First-principles data

* orthorhombic B6GdMoW [Pmma]: r²SCAN largest local moment 6.93 μB, saturation magnetization 0.88 T, magnitude of the spin polarisation of the Fermi-level density of states 1 %, energy gain of the FM state over the most stable alternative spin configuration 5 meV per magnetic atom
* NbPdP8 [P-1]: r²SCAN largest local moment 0.85 μB, saturation magnetization 0.00 T, magnitude of the spin polarisation of the Fermi-level density of states 0.0 %, energy gain of the FM state over the most stable alternative spin configuration -32 meV per magnetic atom